DFT results

## Hf4Zr2CN5 (Cm)
rSCAN results
remark: doubtful: it includes the strain energy of another functional's geometry
formation enthalpy: -1.91 eV/atom

## L12-ordered Fe3Pt, (001) plane strained biaxially by -2.4%
MEAM (force field) results
strain energy: 7.863 meV/atom
average in-plane stress (tensile positive): -4.529 GPa

## GaAlPSb (R3m), +2% biaxial strain in the (0001) plane
DFT (PBE) results
calculated E_g (direct): 0.212 eV

## Be2YN2Cl (P-6m2), -0.8% biaxial strain in the (0001) plane
HSE06@PBE results
calculated band gap: 2.20 eV

## ordered Sn0.5Ge0.2Si0.3 (R3m), -1.5% [0001] uniaxial strain
GFN1-xTB (tight binding) results
strain energy: 1.344 meV/atom
uniaxial stress (tension positive): -1.001 GPa

## GeSi2 (Imma), at 4.5 GPa
DFT (PBEsol) results
remark: doubtful
electron band mass: 0.27 m_e

## ZnSiN2 (R3m)
PBE+D3(BJ) results
formation enthalpy: -0.59 eV/atom

## L10 NiZn (P4/mmm), (001) plane strained biaxially by -2.4%
DFT (PBE) results
density of states within about 0.2 eV of the Fermi energy: 0.353 states/eV per atom
mean magnitude of the group velocity on the Fermi surface: 6.844 10⁵ m/s
strain energy: 5.544 meV/atom
average in-plane stress (tensile positive): -3.045 GPa